crystal & symmetry & functional & result \\
\hline
triclinic Sr₃Ga₄O₉ & P-1 & r²SCAN & calculated density 4.70 g cm⁻³; E_hull (compound itself excluded from the hull) -9 meV/atom; E_coh per atom 5.19 eV/atom \\
cubic SrCo₂H₆ & Fd-3m & r²SCAN & calculated density 4.87 g cm⁻³; E_hull (compound itself excluded from the hull) 9 meV/atom; E_coh per atom 3.08 eV/atom; density of states at the Fermi level 0.21 per eV per atom \\